Computed values

* β-gallium oxide [C2/m, No. 12], C(O)–v(O), charge +2, on the O site with 4 Ga at 1.87 to 2.08 Å and the O site with 3 Ga at 1.84 to 1.94 Å: DFT (r2SCAN) Bader charge on a single Ga atom at 1.7 Å from the defect centre 1.73 e, Bader charge on a single O atom at 1.8 Å from the defect centre -1.17 e, Bader charge on a single Ga atom at 2.4 Å from the defect centre 1.72 e, Bader charge on a single O atom at 2.5 Å from the defect centre -1.29 e, Bader charge on a single Ga atom at 2.7 Å from the defect centre 1.87 e, Bader charge on a single O atom at 2.7 Å from the defect centre -1.30 e
* (101) surface of α-cristobalite SiO2 with a single-silanol density of 4.9 nm⁻², Ga atom (in C6H19GaHfN3O2; bonded to 2 O, and to 2 O of the surface) of the adsorbed product of the step Ga-O-H* + Hf(NMe2)4 → Ga-O-Hf(NMe2)3* + HNMe2 (earlier: GaMe3 binds at O-H and loses Me as CH4, then H2O replaces the grafted group's Me with OH, releasing CH4 (twice)), coverage 0.61 per nm²: r2SCAN on r2SCAN+rVV10 geometries (remark: the product may have lower forms) atoms-in-molecules (AIM) charge on Ga in the ground state 1.95 e, Bader charge on core-ionised Ga, counting the hole's positive charge 2.37 e, gain in QTAIM electron population of the adsorbate due to the core hole (exaggerates the charge transfer) 0.26
* TiAl3 (titanium trialuminide) [I4/mmm, No. 139], gallium diffusing by the vacancy mechanism, on Al's site, paired with a vacancy of Al: DFT (r2SCAN) Bader charge of Ga in the lowest-energy configuration -1.26 e, local magnetic moment on Ga in the most stable configuration 0.0 μ_B, ground-state relaxation volume -2.9 Å3, minimum Ga-Al distance in the ground state 2.68 Å, minimum Ga-Ti distance in the ground state 2.84 Å
* wurtzite GaN [P63mc], interstitial H next to interstitial N, charge 0, atom: Ga with 4 N at 1.86 to 1.94 Å, 2.8 Å from the defect: DFT (r2SCAN) QTAIM atomic charge of Ga in the ground state 1.62 e, shift in the QTAIM atomic charge of Ga from its value in the defect-free crystal 0.01 e
* bare amorphous InGaZnO4, surface Ga atom (bonded to 5 O; 4.1 Å below the adsorbate-free surface's top heavy atom) beside reacted GaMe3 (split into C2H6Ga (on O) and CH3 (on Ga)), coverage 0.86 per nm²: r2SCAN on r2SCAN+rVV10 geometries (remark: one small patch, and a learned potential made the glass; other products may be lower) atoms-in-molecules (AIM) charge on Ga in the ground state 1.91 e, Bader charge on core-ionised Ga, counting the hole's positive charge 2.26 e
* cubic gallium arsenide, Ru(Ga), charge +1, atom: Ga with 4 As at 2.45 to 2.50 Å, 4.0 Å from the defect: DFT (r2SCAN) QTAIM atomic charge of Ga in the ground state 0.65 e, shift in the QTAIM atomic charge of Ga from its value in the defect-free crystal -0.02 e
* Si [Fd-3m], cleavage through a sheet of Ga on Si sites in the (111) plane, 1.95 Ga per nm² or 1 per 4 primitive cells of the plane, neutral cell, cut between atomic planes 2.36 Å apart, with Ga in the crystal before cleaving: DFT (r2SCAN) net Bader charge of gallium 0.14 e, minimum Ga-Si distance 2.377 Å, elongation along the sheet normal 0.04 Å
* bare Pnma-NiSi(010) (shortest cell edge along b), Ga atom (in CH3Ga; bonded to C, and to 2 Ni and 2 Si of the surface) of reacted GaMe3 (split into CH3Ga (on Ni and Si) and 2 × CH3 (on Si)), coverage 0.89 per nm²: r2SCAN on r2SCAN+rVV10 geometries (remark: the thin slab distorts; the surface is metastable, as it has a lower form; other products may be lower) atoms-in-molecules (AIM) charge on Ga in the ground state 0.64 e, Bader charge on core-ionised Ga, counting the hole's positive charge 0.45 e, gain in QTAIM electron population of the adsorbate due to the core hole (exaggerates the charge transfer) 1.15